DFT results

Crystal & Symmetry & Functional & Formation energy per atom [eV per atom] & experiment \\
\hline
cubic dititanium carbide & - & DFT-r2SCAN & -0.7 & - \\
Tm3As2S3 & Amm2 & r2SCAN+rVV10 & -1.9 & - \\
Sr$_4$Bi$_3$ & I-43d & r2SCAN+rVV10 & -1.1 & - \\
LiAl2VN4 & Pmn21 & DFT-r2SCAN & -1.3 & - \\
CsLaIn$_4$I$_8$ & P1 & r2SCAN+rVV10 & -1.0 & - \\
Ba$_3$Nb$_6$Si$_4$O$_{26}$ & P-62m & DFT-r2SCAN & -3.1 & - \\
B3 beryllium selenide & - & DFT-HSE06 & -0.9 & - \\
Ba3Sc2Ir2O12 & Pn-3m & DFT-r2SCAN & -2.4 & - \\
ZrPtGe & Pnma & DFT-r2SCAN & -1.1 & - \\
Zr$_2$TiO$_3$ & P-62m & r2SCAN+U & -2.8 & - \\
CsRb2VTe4 & Cmc21 & r2SCAN+rVV10 & -0.9 & - \\
ZrTaB$_4$ & P6/mmm & DFT-r2SCAN & -0.9 & - \\
Ba2Sc2O5 & Pbam & DFT-r2SCAN & -3.4 & - \\
Ba$_2$Hg(BO$_3$)$_2$ & Pnnm & r2SCAN0 & -2.5 & - \\
Ba(BrO$_3$)$_2$·H$_2$O & Cc & r2SCAN+rVV10 & -0.9 & Ba(BrO3)2(H2O) (C2/c): formation enthalpy -243.84 kcal/mol (298 K) \\
LiNbRhGa & F-43m & DFT-r2SCAN & -0.6 & - \\